DFT results

With GGA-PBEsol, we obtain for GeSiN2O in Cm a shortest Si–neighbor distance in the first coordination shell of 1.638 Å and a d_max from Si to its first coordination shell of 1.743 Å. Calculations on Pb2Sn2S3Se in Pm with HSE06@PBE (remark: doubtful: the step to a band edge, which was taken from another method's bands, may not hold here) yield a computed bandgap energy of 0.00 eV. With r²SCAN, we obtain for TaNb3O8 in Pmmm (+1.5% biaxial strain in the (001) plane) a d_max from Ta to its first coordination shell of 2.076 Å and an ε_zz (z normal to the (001) plane) of -0.666 %. Calculations on Zn3TeO6 in R3 with GGA-PBEsol yield a mass density of 6.488 g/cm³, a mean nearest-neighbour (NN) spacing of 1.966 Å, a cell length a of 5.196 Å, a cell length c of 13.79 Å and an average distance from the Zn site to its 6 nearest neighbors of 2.131 Å.